Calculated properties

ZnTeF6 [R-3], (11-20) surface, ending in 2 F over F, from the bulk band edges / HSE / CBM depth below vacuum: 3.22 eV
Sr3Al2O6 (strontium aluminum oxide) [I4/mmm], (001) surface plane, top layer O, then Sr / r²SCAN / calculated electronic band gap of the surface: 2.64 eV
CaSc2O4 (calcium scandium oxide) [Fd-3m], Ca-on-Sc antisite defect / r2SCAN with HSE06 band edges (remark: further charges may be stable) / unpaired-electron count n_unp at a net charge of 0: 1 / unpaired-electron count n_unp at a net charge of -1: 0.00
MoxPt1−xS2 (x = 0.75) [R3m], randomly mixed alloy / r2SCAN+rVV10 (remark: The cell didn't keep the structure that is given, since its atoms lie 0.32 Å (rms) from their sites, so its values are those of a distorted form) / mixing enthalpy: 30.7 meV/atom / enthalpic interaction parameter: 0.492 eV per shared site / total spin moment per atom: 0.03 μ_B/atom / theoretical density: 5.32 g/cc / excess volume relative to Vegard's law: 6.5 %